[HSE] diamond cubic Si (space group Fd-3m), interstitial W, charge +1, spin 1/2, about C3v symmetry, nucleus: Si with 4 Si at 2.35 to 2.37 Å, 5.93 Å from the atom with the most spin, mean of 3 alike (remark: sensitive to the k-mesh; the isotropic part lacks core polarization): ²⁹Si principal hyperfine coupling constant (smallest in magnitude) = -6.22 MHz, ²⁹Si hyperfine parameter A2 (principal values ordered by magnitude) = -6.25 MHz, largest-magnitude principal value of the ²⁹Si hyperfine tensor = -9.18 MHz
[HSE] β-Si3N4, Pt interstitial, charge +1, spin 1/2, about Ci symmetry, nucleus: Si with 4 N at 1.73 to 1.78 Å, 3.45 Å from the atom with the most spin, mean of 4 alike (remark: the isotropic part lacks core polarization): ²⁹Si principal hyperfine coupling constant (smallest in magnitude) = 1.97 MHz, ²⁹Si hyperfine parameter A2 (principal values ordered by magnitude) = 2.42 MHz, largest-magnitude principal value of the ²⁹Si hyperfine tensor = 3.10 MHz
[HSE] alpha-quartz SiO2 (space group No. 154), pair made of a Ga substitutional on Si and a N substitutional on O, charge -1, spin 1/2, about C1 symmetry, nucleus: Si with 3 O at 1.62 to 1.63 Å and 1 N at 1.69 Å, 1.69 Å from the atom with the most spin (remark: the isotropic part lacks core polarization): ²⁹Si principal hyperfine coupling constant (smallest in magnitude) = 40.5 MHz, ²⁹Si hyperfine parameter A2 (principal values ordered by magnitude) = 43.3 MHz, largest-magnitude principal value of the ²⁹Si hyperfine tensor = 46.2 MHz
[HSE] 4H-SiC (space group P63mc), Al on Si's site next to a vacancy of C, 4H polytype, charge 0, spin 1/2, on the hexagonal site of C and the quasi-cubic site of Si, about Cs symmetry, nucleus: Si with 4 C at 1.88 Å, 3.01 Å from the atom with the most spin (remark: the isotropic part lacks core polarization): ²⁹Si principal hyperfine coupling constant (smallest in magnitude) = -24.3 MHz, ²⁹Si hyperfine parameter A2 (principal values ordered by magnitude) = -25.0 MHz, largest-magnitude principal value of the ²⁹Si hyperfine tensor = -32.6 MHz
[HSE] zinc blende SiGe (space group No. 216), N substitutional on Si, an ordered alloy, charge 0, spin 1/2, about Td symmetry, nucleus: Si with 4 Ge at 2.39 to 2.44 Å, 2.44 Å from the atom with the most spin, mean of 12 alike (remark: rough, as it's sensitive to the k-mesh; the isotropic part lacks core polarization): ²⁹Si principal hyperfine coupling constant (smallest in magnitude) = -3.73 MHz, ²⁹Si hyperfine parameter A2 (principal values ordered by magnitude) = -4.64 MHz, largest-magnitude principal value of the ²⁹Si hyperfine tensor = -6.92 MHz